DFT results

When a (001)-oriented Ti2Sn surface (space group I4/mmm, tetragonal) (4.5 Å slab) is calculated with LDA, the surface energy per unit area is 2.70 J/m^2.